DFT results

Calculations on Cu on Ga's site near the interface of amorphous SiO2 on amorphous InGaZnO4 (2.8 Å into the amorphous InGaZnO4 from interface 1) with HSE06 hybrid DFT (remark: one site in one model; a metastable level; involves a charge at which the stack's own anions bond to each other) yield a thermodynamic charge-state transition energy (+1/0) measured from the valence band top of amorphous InGaZnO₄ of 1.42 eV.